{"formula": "a-InGaZnO4 obtained at a quenching rate of 270 K ps⁻¹", "case": "Zn atom (bonded to 5 O; to 3 O without the defect; 2.26 Å from the defect) at an O vacancy holding one H (charge +1; as H on metal; the missing O was bonded to 1 In and 3 Zn; nearest metals Zn at 1.9 Å, Zn at 2.3 Å, In at 2.6 Å, Zn at 2.9 Å and Ga at 3.2 Å)", "xc": "r²SCAN", "remark": "such values missed their lab check; a learned potential made the glass; includes a lasting rearrangement of the glass", "⁶⁷Zn NMR quadrupolar coupling parameter C_Q [MHz]": 28.1, "quadrupolar asymmetry": 0.57}